Calculated properties

Crystal & System & Method & Remark & Standard Gibbs energy change (ΔG°, 25 °C) [kJ mol⁻¹] \\
\hline
aqueous conversion of [Fe(C2H7O7P2)(H2O)4]²⁺ (octahedral, sextet, ligand bound by 2 phosphoryl O, protonated at alcohol O and phosphoryl O ×3) to [Fe(C2H7O7P2)(H2O)5]²⁺ (octahedral, sextet, ligand bound by 1 phosphoryl O, protonated at alcohol O and phosphoryl O ×3) & balanced by liquid water; ligand, in any protonation state: 1-hydroxyethane-1,1-diphosphonate & ωB97M-V/SMD//B3LYP-D4 with 12 explicit outer waters and a learned potential's vibrations & not checked against measurements; unsure by about 10 kJ/mol & 34.0 \\
aqueous conversion of [Ca(HO2)(OH)(H2O)5] (distorted pentagonal bipyramidal, singlet, ligand bound by 1 OH, protonated at coordinated O) to [Ca(HO2)(OH)(H2O)6] (square antiprismatic, singlet, ligand bound by 1 O, protonated at O) & balanced by liquid water; ligand, in any protonation state: peroxide & r2SCAN-D4/SMD//B3LYP-D4 with no outer waters & not checked against measurements & 12.7 \\
aqueous conversion of [Al(C6H6O7)(H2O)3]⁺ (octahedral, singlet, ligand bound by 1 alcohol OH and 2 carboxyl O, protonated at carboxyl O and coordinated alcohol O) to [Al(C6H6O7)(H2O)4]⁺ (octahedral, singlet, ligand bound by 1 alcohol O and 1 carboxyl O, protonated at carboxyl O ×2) & balanced by liquid water; ligand, in any protonation state: citrate & ωB97M-V/SMD//B3LYP-D4 with 12 explicit outer waters and a learned potential's vibrations & not checked against measurements; unsure by about 10 kJ/mol & 25.0 \\
aqueous conversion of [Ru(NH3)(H2O)5]⁴⁺ (octahedral, triplet) to [Ru(NH3)(H2O)6]⁴⁺ (capped octahedral, singlet) & balanced by liquid water & PBE0-D3(BJ)/SMD//B3LYP-D4 with no outer waters & not checked against measurements & 53.9 \\
aqueous conversion of [MoO2(HPO4)(H2PO4)(OH)(H2O)]²⁻ (distorted octahedral, singlet, ligand bound by 2 phosphoryl O, protonated at phosphoryl O ×3) to [MoO2(HPO4)(H2PO4)(OH)]²⁻ (square pyramidal, singlet, ligand bound by 2 phosphoryl O, protonated at phosphoryl O ×3) & balanced by liquid water; ligand, in any protonation state: phosphate & LC-ωPBE-D3(BJ)/SMD//B3LYP-D4 with no outer waters & not checked against measurements & -1.3 \\
the aqueous conversion of [In(H3SiO4)2(H2O)4]⁺ (octahedral, singlet, ligand bound by 2 O, protonated at O ×6) to [In(H3SiO4)2(H2O)5]⁺ (pentagonal bipyramidal, singlet, ligand bound by 2 O, protonated at O ×6) & balanced by liquid water; ligand, in any protonation state: silicate & LC-ωPBE-D3(BJ)/SMD//B3LYP-D4 with no outer waters & not checked against measurements & 29.6 \\
aqueous conversion of [YF5(H2O)]²⁻ (octahedral, singlet) to [YF5]²⁻ (trigonal bipyramidal, singlet) & balanced by liquid water & r2SCAN-D4/SMD//B3LYP-D4 with no outer waters & not checked against measurements & 5.1 \\
aqueous conversion of [Ru(C2H7NO)(H2O)4]²⁺ (octahedral, singlet, ligand bound by 1 alcohol OH and 1 amine N, protonated at coordinated alcohol O) to [Ru(C2H7NO)(H2O)5]²⁺ (octahedral, singlet, ligand bound by 1 amine N, protonated at alcohol O) & balanced by liquid water; ligand, in any protonation state: ethanolamine & r2SCAN-D4/SMD//B3LYP-D4 with no outer waters & not checked against measurements & 16.0 \\
the aqueous conversion of [Ce(H3SiO4)(OH)(H2O)6]⁺ (dodecahedral, doublet, ligand bound by 1 O, protonated at O ×3) to [Ce(H3SiO4)(OH)(H2O)6]⁺ (square antiprismatic, doublet, ligand bound by 1 O, protonated at O ×3) & ligand, in any protonation state: silicate & ωB97M-V/SMD//B3LYP-D4 with 12 explicit outer waters and a learned potential's vibrations & not checked against measurements; unsure by about 10 kJ/mol & 14.0 \\
aqueous conversion of [Zn(C5H7O2)(OH)(H2O)3] (octahedral, singlet, ligand bound by 2 carbonyl O) to [Zn(C5H7O2)(OH)(H2O)2] (trigonal bipyramidal, singlet, ligand bound by 2 carbonyl O) & balanced by liquid water; ligand, in any protonation state: acetylacetonate & r2SCAN-D4/SMD//B3LYP-D4 with no outer waters & not checked against measurements & -2.2 \\
aqueous conversion of [Fe(C2H5NO2)(OH)(H2O)4]²⁺ (octahedral, sextet, ligand bound by 1 carboxyl O, protonated at amine N) to [Fe(C2H5NO2)(OH)(H2O)3]²⁺ (octahedral, sextet, ligand bound by 2 carboxyl O, protonated at amine N) & balanced by liquid water; ligand, in any protonation state: glycinate & LC-ωPBE-D3(BJ)/SMD//B3LYP-D4 with no outer waters & not checked against measurements & 8.8 \\
the aqueous conversion of [WO(HO2)(H2O2)(O2)(OH)] (roughly pentagonal bipyramidal, singlet, ligand bound by 3 O and 2 OH, protonated at O and coordinated O ×2) to [WO(H2O2)(O2)2(H2O)] (pentagonal bipyramidal, singlet, ligand bound by 4 O and 1 OH, protonated at O and coordinated O) & balanced by liquid water; ligand, in any protonation state: peroxide & r2SCAN-D4/SMD//B3LYP-D4 with no outer waters & not checked against measurements & 7.0 \\
aqueous conversion of [Co(C4H5O6)(H2O)4]⁺ (octahedral, quartet, ligand bound by 1 alcohol OH and 1 carboxyl O, protonated at alcohol O, carboxyl O and coordinated alcohol O) to [Co(C4H5O6)(H2O)5]⁺ (octahedral, quartet, ligand bound by 1 carboxyl O, protonated at alcohol O ×2 and carboxyl O) & balanced by liquid water; ligand, in any protonation state: L-tartrate & ωB97M-V/SMD//B3LYP-D4 with no outer waters & not checked against measurements & 9.6 \\
aqueous conversion of [Ni(C2H6O2)(H2O)4]²⁺ (octahedral, triplet, ligand bound by 2 alcohol OH, protonated at coordinated alcohol O ×2) to [Ni(C2H6O2)(H2O)5]²⁺ (octahedral, triplet, ligand bound by 1 alcohol OH, protonated at alcohol O and coordinated alcohol O) & balanced by liquid water; ligand, in any protonation state: ethylene glycol & r2SCAN-D4/SMD//B3LYP-D4 with no outer waters & not checked against measurements & 6.2 \\
aqueous conversion of [Ca(C2H4NO2)(H2O)5]⁺ (pentagonal bipyramidal, singlet, ligand bound by 2 carboxyl O) to [Ca(C2H4NO2)(H2O)6]⁺ (capped trigonal prismatic, singlet, ligand bound by 1 carboxyl O) & balanced by liquid water; ligand, in any protonation state: glycinate & ωB97M-V/SMD//B3LYP-D4 with no outer waters & not checked against measurements & 5.7 \\
aqueous conversion of [TiOCl3(H2O)2]⁻ (distorted octahedral, singlet) to [TiOCl3]⁻ (tetrahedral, singlet) & balanced by liquid water & ωB97M-V/SMD//B3LYP-D4 with no outer waters & not checked against measurements & 6.7 \\
aqueous conversion of [Hg(NH3)(OH)(H2O)2]⁺ (distorted seesaw, singlet) to [Hg(NH3)(OH)]⁺ (linear, singlet) & balanced by liquid water & PBE0-D3(BJ)/SMD//B3LYP-D4 with no outer waters & not checked against measurements & -11.3 \\
the aqueous conversion of [Al(C4H3O6)(H2O)3] (octahedral, singlet, ligand bound by 1 alcohol O and 2 carboxyl O, protonated at alcohol O) to [Al(C4H4O6)(OH)(H2O)2] (octahedral, singlet, ligand bound by 1 alcohol OH and 2 carboxyl O, protonated at alcohol O and coordinated alcohol O) & balanced by liquid water; ligand, in any protonation state: L-tartrate & LC-ωPBE-D3(BJ)/SMD//B3LYP-D4 with no outer waters & not checked against measurements & 9.6 \\
aqueous conversion of [Co(C10H12N2O8)(H2O)]²⁻ (capped trigonal prismatic, quartet, ligand bound by 2 amine N and 4 carboxyl O) to [Co(C10H12N2O8)(H2O)]²⁻ (octahedral, quartet, ligand bound by 2 amine N and 3 carboxyl O) & ligand, in any protonation state: ethylenediaminetetraacetate & ωB97M-V/SMD//B3LYP-D4 with no outer waters & not checked against measurements & 3.2 \\
formation of singlet trigonal bipyramidal [ScF₃(H₂O)₂] from singlet octahedral [ScF₃(H₂O)₃] in aqueous solution & balanced by liquid water & LC-ωPBE-D3(BJ)/SMD//B3LYP-D4 with no outer waters & not checked against measurements & 13.0 \\
the aqueous conversion of [MoO2(C3H2O4)(OH)(H2O)]⁻ (distorted octahedral, singlet, ligand bound by 2 carboxyl O) to [MoO2(C3H2O4)(OH)]⁻ (trigonal bipyramidal, singlet, ligand bound by 2 carboxyl O) & balanced by liquid water; ligand, in any protonation state: malonate & ωB97M-V/SMD//B3LYP-D4 with no outer waters & not checked against measurements & 3.4 \\
the aqueous conversion of [ReO2Cl2(OH)(H2O)] (distorted octahedral, singlet) to [ReO2Cl2(OH)] (trigonal bipyramidal, singlet) & balanced by liquid water & r2SCAN-D4/SMD//B3LYP-D4 with no outer waters & not checked against measurements & 22.0 \\
aqueous conversion of [Cu(CH4N2O)(H2O)5]²⁺ (octahedral, doublet, ligand bound by 1 carbonyl O) to [Cu(CH4N2O)(H2O)4]²⁺ (square pyramidal, doublet, ligand bound by 1 carbonyl O) & balanced by liquid water; ligand, in any protonation state: urea & PBE0-D3(BJ)/SMD//B3LYP-D4 with no outer waters & not checked against measurements & 4.8 \\
aqueous conversion of [Si(C6H4NO2)(OH)4]⁻ (octahedral, singlet, ligand bound by 1 carboxyl O and 1 ring N) to [SiO(C6H4NO2)(OH)2]⁻ (tetrahedral, singlet, ligand bound by 1 carboxyl O) & balanced by liquid water; ligand, in any protonation state: picolinate & PBE0-D3(BJ)/SMD//B3LYP-D4 with no outer waters & not checked against measurements & 2.7 \\